First-principles data

| Compound | Case | Functional | Remark | Result |
|---|---|---|---|---|
| 4H-SiC(0001), otherwise H-terminated | reaction SiF4(g) → SiF3* + F* (dissociative adsorption) at two neighbouring top atoms (bare Si and bare Si), 0.98 nm² cell | rev-vdW-DF2//r2SCAN+rVV10 | not checked against measurements; its electronic state is in doubt | reaction energy from separated reactants to product -2.87 eV |
| the reaction TiI4* + SiI3* → TiI3* + SiI4* on Si/Ti-terminated Ti5Si3(0001) | - | r2SCAN+rVV10//rev-vdW-DF2 | this method puts whole depositions too far uphill; run without spin, with rev-vdW-DF2's change with spin added; the program warned about an electronic state | energy of reaction with all species adsorbed separately 1.50 eV |